amorphous Si3N4 with 4.3 NH2 and 4.3 NH per nm², reaction N-H* + SiMe2(tBu)(NMe2) → N-SiMe2(tBu)* + HNMe2 (SiMe2(tBu)(NMe2) = (tert-butyl)(dimethylamino)dimethylsilane), 1.16 nm² cell, gas at 10 Pa / transition-state theory on ωB97M-V//r2SCAN+rVV10 (remark: r2SCAN+rVV10 missed its lab check on sticking probabilities; its edge-sharing tetrahedra may be unusually reactive; one patch of a glass that a learned potential made; the slab has a lower form) / activation energy of the reaction from the adsorbed state, from the local Arrhenius slope at 250 °C: 1.63 eV / common logarithm of the forward reaction rate coefficient (per second, from the adsorbed state) at 250 °C: -4.6 / log10 of the reverse rate constant in s⁻¹ at 250 °C: -6.5 / log10 of the reaction probability per surface collision at 250 °C: -16.4
bare Mo(110) slab, reaction Mo(PhEt)2 → C16H19Mo* + H* (by C-H scission; Mo(PhEt)2 = bis(ethylbenzene)molybdenum) at a full inhibitor layer of butanethiol (bound by BuSH → C4H9S* + ½ H2; 5.9 per nm²), lateral cell area 1.54 nm², under 10 Pa of gas / transition-state theory on r2SCAN+rVV10 (remark: not checked against measurements; from a constrained structure, not a true saddle; the inhibitors move aside, over an unknown barrier; with estimated vibrations) / activation energy of the reaction from the adsorbed state, from the local Arrhenius slope at 250 °C: 4.35 eV / log10(A / s⁻¹) for the reaction from the adsorbed state at 250 °C: 12.5 / common logarithm of the forward reaction rate coefficient (per second, from the adsorbed state) at 250 °C: -29.4
a-Al2O3 with a surface OH coverage of 7.2 per nm², reaction Mo(cht)(CO)3 → Mo(cht)(CO)2* + CO (Mo(cht)(CO)3 = tricarbonyl(cycloheptatriene)molybdenum) at a full inhibitor layer of (dimethylamino)trimethylsilane (bound by SiMe3(NMe2) + H* → SiC3H9* + C2H7N; 2.7 per nm²), lateral cell area 1.11 nm², under 10 Pa of gas / transition-state theory on r2SCAN+rVV10 (remark: not checked against measurements; a spectator ligand has slipped on or left its metal; one patch of a glass that a learned potential made; the slab has a lower form; with estimated vibrations) / activation energy of the reaction from the adsorbed state, from the local Arrhenius slope at 250 °C: 2.35 eV / log10(A / s⁻¹) for the reaction from the adsorbed state at 250 °C: 11.8 / common logarithm of the forward reaction rate coefficient (per second, from the adsorbed state) at 250 °C: -10.9 / log10 of the reverse rate constant in s⁻¹ at 250 °C: 8.4 / log10 of the reaction probability per surface collision at 250 °C: -21.9
methylated a-SiO2 (SiOCH model) with 2.8 Si-CH3 and 1.4 OH per nm², reaction O-H* + B2H6 → O-BH2* + BH3* + H2 (with further changes of bonds), lateral cell area 1.45 nm², under 10 Pa of gas / transition-state theory on optB88-vdW//r2SCAN+rVV10 (remark: r2SCAN+rVV10 missed its lab check on sticking probabilities; one patch of a glass that a learned potential made; other bonds change too; the slab may have a lower form) / activation energy of the reaction from the adsorbed state, from the local Arrhenius slope at 250 °C: 1.15 eV / common logarithm of the forward reaction rate coefficient (per second, from the adsorbed state) at 250 °C: 0.6 / log10 of the reverse rate constant in s⁻¹ at 250 °C: 2.6 / log10 of the reaction probability per surface collision at 250 °C: -9.9
Ru(0001) with O adatoms occupying 25% of the hcp hollow sites in a (2×2) array, reaction RuCp2 → C10H9Ru* + H* (by C-H scission, on the surface's metal atoms; RuCp2 = bis(cyclopentadienyl)ruthenium), lateral cell area 1.01 nm², under 10 Pa of gas / transition-state theory on r2SCAN+rVV10 (remark: this method missed its lab check on sticking probabilities) / activation energy of the reaction from the adsorbed state, from the local Arrhenius slope at 250 °C: 0.22 eV / log10(A / s⁻¹) for the reaction from the adsorbed state at 250 °C: 13.0 / common logarithm of the forward reaction rate coefficient (per second, from the adsorbed state) at 250 °C: 10.9 / log10 of the reverse rate constant in s⁻¹ at 250 °C: 10.2 / log10 of the reaction probability per surface collision at 250 °C: 0.0
bare W(110) slab, reaction HfCp(NMe2)3 → C11H22HfN3* + H* (by C-H scission; HfCp(NMe2)3 = (cyclopentadienyl)tris(dimethylamido)hafnium) at a full inhibitor layer of butylamine (bound by BuNH2 → C4H10N* + ½ H2; 6.1 per nm²), less one molecule per cell,, lateral cell area 1.48 nm², under 10 Pa of gas / transition-state theory on optB88-vdW//r2SCAN+rVV10 (remark: not checked against measurements; from a constrained structure, not a true saddle; the inhibitors move aside, over an unknown barrier; with estimated vibrations) / activation energy of the reaction from the adsorbed state, from the local Arrhenius slope at 250 °C: 5.76 eV / common logarithm of the forward reaction rate coefficient (per second, from the adsorbed state) at 250 °C: -47.3 / log10 of the reaction probability per surface collision at 250 °C: -58.3
bare Cu(111) slab, reaction Hf(NMe2)4 → C8H23HfN4* + H* (by C-H scission; Hf(NMe2)4 = tetrakis(dimethylamido)hafnium) at a full inhibitor layer of 2,2,6,6-tetramethyl-3,5-heptanedione (enol) (bound by Hthd → C11H19O2* + ½ H2; 1.3 per nm²), less one molecule per cell,, lateral cell area 1.48 nm², under 10 Pa of gas / transition-state theory on rev-vdW-DF2//r2SCAN+rVV10 (remark: not checked against measurements; with estimated vibrations) / activation energy of the reaction from the adsorbed state, from the local Arrhenius slope at 250 °C: 0.91 eV / common logarithm of the forward reaction rate coefficient (per second, from the adsorbed state) at 250 °C: 4.3 / log10 of the reverse rate constant in s⁻¹ at 250 °C: 8.5 / log10 of the reaction probability per surface collision at 250 °C: -5.1
clean TiN (100) facet, reaction SiMe2(nBu)(NMe2) → C8H20NSi* + H* (by C-H scission, on the surface's metal atoms; SiMe2(nBu)(NMe2) = butyl(dimethylamino)dimethylsilane), lateral cell area 1.16 nm², under 10 Pa of gas / transition-state theory on r2SCAN+rVV10 (remark: this method missed its lab check on sticking probabilities; crowded by its periodic images) / activation energy of the reaction from the adsorbed state, from the local Arrhenius slope at 250 °C: 1.37 eV / log10(A / s⁻¹) for the reaction from the adsorbed state at 250 °C: 12.3 / common logarithm of the forward reaction rate coefficient (per second, from the adsorbed state) at 250 °C: -0.9 / log10 of the reverse rate constant in s⁻¹ at 250 °C: 0.3 / log10 of the reaction probability per surface collision at 250 °C: -7.4
amorphous HfO2 with 6.7 OH per nm², reaction O-H* + Ru(EtCp)2 → O-Ru(EtCp)* + EtCpH (Ru(EtCp)2 = bis(ethylcyclopentadienyl)ruthenium) at a full inhibitor layer of ethanol (bound by EtOH + OH* → C2H5O* + H2O; 5.9 per nm²), less one molecule per cell,, 1.19 nm² cell, gas at 10 Pa / transition-state theory on rev-vdW-DF2//r2SCAN+rVV10 (remark: not checked against measurements; an unconfirmed saddle; one patch of a glass that a learned potential made; with estimated vibrations) / activation energy of the reaction from the adsorbed state, from the local Arrhenius slope at 250 °C: 2.62 eV / common logarithm of the forward reaction rate coefficient (per second, from the adsorbed state) at 250 °C: -12.7 / log10 of the reaction probability per surface collision at 250 °C: -25.3
amorphous Ta2O5 with 4.7 OH per nm², reaction O-H* + Ru(tmm)(CO)3 → O-Ru(CO)3(tmm·H)* (Ru(tmm)(CO)3 = tricarbonyl(trimethylenemethane)ruthenium) at a full inhibitor layer of acetic acid (bound by AcOH + OH* → C2H3O2* + H2O; 3.9 per nm²), less one molecule per cell,, 1.27 nm² cell, gas at 10 Pa / transition-state theory on r2SCAN+rVV10 (remark: not checked against measurements; one patch of a glass that a learned potential made; the slab has a lower form; with estimated vibrations) / activation energy of the reaction from the adsorbed state, from the local Arrhenius slope at 250 °C: 1.05 eV / log10(A / s⁻¹) for the reaction from the adsorbed state at 250 °C: 12.7 / common logarithm of the forward reaction rate coefficient (per second, from the adsorbed state) at 250 °C: 2.6 / log10 of the reverse rate constant in s⁻¹ at 250 °C: 6.9 / base-10 logarithm of the per-site forward rate in s⁻¹ at 250 °C, assuming no reverse reaction: -0.7